crystal	symmetry	case	method	remark	smallest-magnitude principal value of the ¹³⁹La hyperfine tensor [MHz]	intermediate-magnitude principal value of the HFC tensor A(¹³⁹La) [MHz]	lanthanum-139 principal hyperfine constant Azz (largest in magnitude) [MHz]
hexagonal La2O3	-	vacancy-Hf pair (V_La–Hf_La), charge -3, spin 1/2, about C1 symmetry, nucleus: La with 7 O at 2.32 to 2.90 Å, 3.75 Å from the atom with the most spin	HSE06	not fully relaxed; probably depends on the cell's size; the isotropic part lacks core polarization	27.5	32.7	44.9
ferroelectric orthorhombic HfO2	-	Ta-La pair (Ta_Hf–La_Hf), charge -3, spin 1/2, about C1 symmetry, nucleus: La with 8 O at 2.23 to 2.57 Å, part of the defect, 3.59 Å from the atom with the most spin	HSE06	hardly checked against measurements for such a metal; the electron may be partly the host's own; the isotropic part lacks core polarization	-0.07	0.30	1.79
baddeleyite (ZrO2)	-	Nb-La pair (Nb_Zr–La_Zr), charge +1, spin 1/2, about C1 symmetry, nucleus: La with 7 O at 2.31 to 2.43 Å, part of the defect, 4.39 Å from the atom with the most spin	HSE06	a lower, rearranged state exists; the isotropic part lacks core polarization	79.5	80.2	190
α-Al2O3	R-3c	La on Al's site next to interstitial O, charge +2, spin 1, about C1 symmetry, nucleus: La with 11 O at 2.11 to 3.06 Å, part of the defect, 4.18 Å from the atom with the most spin	HSE06	the isotropic part lacks core polarization	-6.49	-7.08	45.3